Computed values

Na2Li2BaP2 in R-3m by PBEsol => incompressibility 36 GPa
AuAlTe2 in I-42d, No. 122 by MACE-MPA-0 (machine-learned potential) => incompressibility 47 GPa
ordered Y2Se2.5S0.5 in P-1, No. 2 by PET-OMat-S (machine-learned potential) => incompressibility 44 GPa
NaVCl6 in R-3, No. 148 by PBEsol => incompressibility 6 GPa